We ran DD-PBE0 on HSE06 geometries on the P_In-Si_In associate in zinc-blende indium phosphide [F-43m, cubic] (charge +2, spin 1/2, about Cs symmetry, nucleus: Si with 4 P at 2.28 to 2.30 Å, part of the defect, 2.28 Å from the atom with the most spin) and found that its ∫(ρ↑ − ρ↓) dV over the atom's Voronoi cell is 0.046 electrons.
When a Ga atom (bonded to 2 N at 1.89 to 1.94 Å and 1 Ga at 2.46 Å; 2.8 Å from the defect's centre; 1.9 Å into the GaN from the interface) at an N vacancy with added 2 H (charge +3; 0.3 Å into the amorphous SiO2 from the interface) in a stack of SiO2 on GaN(1-100) is calculated with HSE (remark: one small model of the interface; atoms move off their sites; the passivant doesn't stay bonded at the defect; a lower structure may be missing), the net charge on Ga from ground-state IAO population analysis is 0.57 e.
We ran HSE on the Ru_Ti defect in tetragonal strontium titanate (charge 0, spin 1, about C1 symmetry, nucleus: O with 1 Ru at 1.94 Å, 1 Ti at 1.99 Å and 2 Sr at 2.68 to 2.69 Å, 1.94 Å from the atom with the most spin) (remark: some of the distortion may be the host's own) and found that its ¹⁷O hyperfine coupling (A_xx + A_yy + A_zz)/3 is -3.83 MHz, its ¹⁷O dipolar hyperfine coupling T (A∥ = a_iso + 2T) is 5.82 MHz, its quadrupolar coupling constant χ of oxygen-17 is -3.40 MHz, its asymmetry parameter η is 0.02, its ∫(ρ↑ − ρ↓) dV over the atom's Voronoi cell is 0.143 electrons and its integrated s spin density inside the atomic PAW sphere is 0.002 electrons.
When the elementary step AlCl₂* + NiCl₂* → AlCl₃* + NiCl* on Al-terminated Ni₂Al₃(10-11) is calculated with harmonic transition-state theory on RPBE//rev-vdW-DF2 (remark: the path may rise further; only an estimate, as no saddle converged), the log10 of the forward rate constant in s⁻¹ at 200 °C, per site at unit coverages is 2.3, the log10 of the forward rate constant in s⁻¹ at 300 °C, per site at unit coverages is 4.0, the log10 of the forward rate constant in s⁻¹ at 400 °C, per site at unit coverages is 5.2 and the 300 °C reverse rate constant per site at unit coverages, log10(k/s⁻¹) is 2.2.
When the HCOO adsorbate on Ir(111) precovered with ethylcyclopentadienyl at an areal density of 1.2 nm⁻² (1.61 nm² cell) is calculated with rev-vdW-DF2 (remark: this method missed its lab check on clean surfaces), the formation energy relative to H₂O(g), CH₄(g) and H₂(g) is 1.05 eV.
When an O vacancy with added 2 H near the interface of orthorhombic HfO2(100) on amorphous SiO2 (0.7 Å into the orthorhombic HfO2 from interface 1) is calculated with TASK (remark: one site in one model; the same calculation in HSE06 missed its lab check), the CTL (+2/0) relative to the o-HfO₂ VBM is 3.91 eV and the CTL (0/-1) relative to the o-HfO₂ VBM is 5.28 eV.
We ran r2SCAN with half a core hole on an O atom (neighbours Ga at 1.84 Å (which has 5 O), Ga at 1.92 Å (5 O), In at 2.07 Å (5 O)) in indium gallium oxide (amorphous, 1 In per 5 Ga) (defect-free, quenched sample 1, 1 eV broadening, energy scale calibrated to ZnO's measured peak) (remark: not checked against measurements; a learned potential made the glass) and found that its O K-edge absorption cross section at the 1st of 3 peaks is 1.10 Mb, its O K-edge absorption cross section at the 2nd of 3 peaks is 0.93 Mb and its O K-edge XANES peak cross-section (peak 3 of 3) is 0.82 Mb.
When the N_O-V_Ga associate in β-gallium oxide [C2/m, monoclinic] (on the Ga site with 4 O neighbours at a mean 1.84 Å and the O site with 3 Ga neighbours at a mean 1.91 Å, net spin 1 μB at charge +3 and 0 μB at charge +2, in a metastable form at charge +2) is calculated with r²SCAN (remark: one charge is never the lowest (negative U); the same atoms are lower as another defect; it has rearranged away from the named sites; the host also self-traps holes; such energies were too low in their lab check), the E_abs for hole photoemission to the valence band from q = +3 (vertical) is 2.63 eV.
When the SiH₂I₂* → SiHI₂* + H* elementary reaction on Si-terminated MnP-type RhSi ((011) facet, axes b < a < c) with an Cl precoverage of 8.8 per nm² (1.58 nm² cell) is calculated with rev-vdW-DF2 (remark: not checked against measurements), the ΔE of reaction with adsorbates at infinite separation is -0.91 eV.
When SiClI adsorbed on the (110) facet of Mo₅Si₃ with Si as the terminating layer is calculated with r2SCAN+rVV10//rev-vdW-DF2 (remark: the same calculation in rev-vdW-DF2 missed its lab check), the formation energy with HCl(g), SiH₄(g), HI(g) and H₂(g) as reference species is -2.86 eV.
When an O atom (bonded to 3 Ga; 2.19 Å from the defect) at an O vacancy (charge +2; the missing O was bonded to 3 Ga; nearest metals Ga at 1.9 Å, Ga at 2.1 Å, Ga at 2.4 Å, Ga at 3.1 Å and In at 3.3 Å) in amorphous In-Ga oxide (In:Ga = 1:2) is calculated with r²SCAN (remark: such values missed their lab check; a learned potential made the glass), the ¹⁷O quadrupolar coupling constant C_Q is 6.06 MHz and the electric field gradient asymmetry parameter is 0.22.
When a C atom (in C4H13N2OTi; bonded to 3 H and N; one of 4 alike) of the adsorbed product of the step O-Ti(NMe2)3* + H2O → O-Ti(NMe2)2(OH)* + HNMe2 (earlier: Ti(NMe2)4 binds at O-H and loses NMe2 as HNMe2) on OH-terminated amorphous InGaZnO₄ (6.9 OH nm⁻²) (coverage 0.86 per nm²) is calculated with HSE06 ΔSCF on r2SCAN+rVV10 geometries (remark: not checked against measurements; one small patch, and a learned potential made the glass; the surface is metastable, as it has a lower form; the product may have lower forms), the core-level C 1s binding-energy shift relative to C bonded to 3 H and N in gaseous Ti(NMe2)4, a mean over 8 such atoms is -0.30 eV.
We ran r2SCAN+rVV10 on polar orthorhombic (Pca21) HfO₂ with In on 6.25% of the cation sites and compensating vacancies on 1.56% of the O sites (clamped to the polar phase's (111) plane at 0% biaxial strain, in its own lowest orientation, one quasi-random Hf30In2O63 cell) and found that its average Bader charge per In atom is 2.00 e, its average Bader charge per Hf atom is 2.73 e and its average Bader charge per O atom is -1.36 e.
When a Si dangling bond (backed by three Si) with B in place of the Si near the interface of SiO2 on Si0.75Ge0.25(001) strained to Si (0.8 Å into the Si0.75Ge0.25 from interface 2) is calculated with HSE (remark: one site in one model; not checked against measurements), the passivation reaction energy (negative if exothermic) exchanging atoms with α-rhombohedral B and Si (Fermi level at mid-gap of Si0.75Ge0.25) is 0.81 eV.
We ran CCSD(T)//ωB97X-D3(BJ) on the gas-phase dissociative ionization e⁻ + TiCp(NH2)2 → Ti(NH2)2 + Cp⁺ + 2 e⁻ (remark: not checked against measurements) and found that its thermochemical onset at 0 K is 12.89 eV.
When the V_O-V_Y associate in cubic yttrium oxide (charge 0, spin 1/2, on the Y site with 6 O at a mean 2.28 Å, about C1 symmetry, nucleus: O with 4 Y at 2.28 to 2.32 Å, 2.81 Å from the atom with the most spin) is calculated with HSE (remark: this charge is never the stable one), the ¹⁷O HFC principal value A_ii (lowest in magnitude) is -2.93 MHz, the ¹⁷O A-tensor eigenvalue of intermediate magnitude is -3.03 MHz, the principal component of A(¹⁷O) with the largest absolute value is -34.5 MHz and the core-polarization contribution to the ¹⁷O isotropic hyperfine coupling constant is 8.86 MHz.